[DFT (r2SCAN)] BaMg₃(CO₃)₄ (R32): nearest neighbours (C–O) = 1.27 Å, nearest neighbours (Mg–O) = 2.02 Å, nearest neighbours (Ba–O) = 2.60 Å
[r2SCAN+SOC] Ba₃Sr₃Sb₂N₂ (P6₃/mmc) (remark: The undoped crystal's own electrons and holes change the coefficient by 10 μV/K or more up to 10¹⁸ per cm³ at 900 K, and the second set's often at heavier doping and lower temperature too. Those values hang on the gap, and on giving electrons and holes the same relaxation time. r2SCAN usually makes a gap too narrow. HSE06 gives these bands a gap of 1.25 eV): undoped conductivity over relaxation time (a, 600 K) = 0.00034 ×10¹⁸ per Ω m s, undoped conductivity over relaxation time (a, 900 K) = 0.015 ×10¹⁸ per Ω m s, undoped conductivity over relaxation time (c, 600 K) = 0.00053 ×10¹⁸ per Ω m s, undoped conductivity over relaxation time (c, 900 K) = 0.019 ×10¹⁸ per Ω m s
[DFT (r2SCAN)] dehydroxylated pyrophyllite (Al2Si4O11) (P-1), Si 2p core level, reference: silicon, in space group 227: binding energy from the valence band top = 101.34 eV, binding energy shift = 2.55 eV, initial state part of the shift = -0.17 eV, screening part of the shift = 2.72 eV
[r2SCAN+U] monoclinic NaNiO₂: energy above hull = 0.0 meV/atom, density = 4.80 g/cm³; vs expt.: density = 4.72 g/cm³ (monoclinic low-temperature form)